Calculated properties

Crystal & Symmetry & Method & ΔE$_{f}$ [eV per atom] \\
\hline
ZnPb$_{4}$S$_{2}$Te$_{3}$ & R3m, rhombohedral & r2SCAN meta-GGA & -0.42 \\